{"compound": "amorphous indium gallium zinc oxide with an atomic ratio of In:Ga:Zn = 1:2:1", "system": "O atom (bonded to 2 In, 1 Ga and 1 Zn; 2.91 Å from the defect) at an O vacancy holding one H (charge -1; as H on metal; the missing O was bonded to 1 In and 2 Zn; nearest metals Zn at 1.7 Å, Zn at 1.9 Å, In at 2.3 Å, Ga at 3.3 Å and Ga at 3.7 Å)", "method": "LAK on r2SCAN geometries", "remark": "such values missed their lab check; a learned potential made the glass; metals trap two of the electrons, and in HSE06 such forms are almost never as stable as charge +1", "¹⁷O quadrupole coupling constant (C_Q) [MHz]": 1.80}
{"compound": "amorphous indium-zinc oxide (1:1 In:Zn)", "system": "O atom (bonded to 1 In and 3 Zn at 1.93 to 2.15 Å), defect-free, quenched sample 6", "method": "HSE06 on r2SCAN geometries", "remark": "such values missed their lab check; a learned potential made the glass", "¹⁷O quadrupole coupling constant (C_Q) [MHz]": 1.61}
{"compound": "amorphous indium-gallium oxide (1:2 In:Ga)", "system": "O atom (bonded to 1 In and 3 Ga; 3.88 Å from the defect) at an O vacancy (charge +2; the missing O was bonded to 2 In and 2 Ga; nearest metals In at 2.0 Å, Ga at 2.3 Å, Ga at 2.4 Å, In at 2.5 Å and In at 3.5 Å)", "method": "HSE06 on r2SCAN geometries", "remark": "such values missed their lab check; a learned potential made the glass", "¹⁷O quadrupole coupling constant (C_Q) [MHz]": 2.95}
{"compound": "amorphous gallium-zinc oxide (1:1 Ga:Zn)", "system": "O atom (bonded to 2 Ga and 1 Zn; 2.99 Å from the defect) at interstitial H (charge +1; as a hydroxyl; nearest metals Zn at 2.4 Å, Zn at 2.4 Å, Zn at 2.4 Å, Zn at 2.7 Å and Ga at 2.7 Å)", "method": "DFT (r2SCAN)", "remark": "such values missed their lab check; a learned potential made the glass", "¹⁷O quadrupole coupling constant (C_Q) [MHz]": 3.22, "η_Q": 0.30}